Computed values

HSE06 gives Cs2RbTl3I6 (C2/m) ((001) plane strained biaxially by -1.2%) a theoretical band gap of 3.92 eV.
PBEsol predicts that LiCl (Pm-3m) has a density of 2.095 g/cm³, a mean distance to the nearest neighbour of 2.795 Å, a lattice constant a of 3.227 Å and a shortest distance from Li to another atom of 2.795 Å. As measured, LiCl (Fm-3m) has a density of 2.068 g/cm³ (single crystal, 295 K).
PBEsol gives YMnOTe2 (C2/m) an energy of formation of -1.48 eV per atom.
r2SCAN gives KRuO3 (P21/c) (+1% biaxial strain in the (001) plane) (remark: doubtful: two programs disagree under PBEsol) a theoretical band gap of 0.88 eV.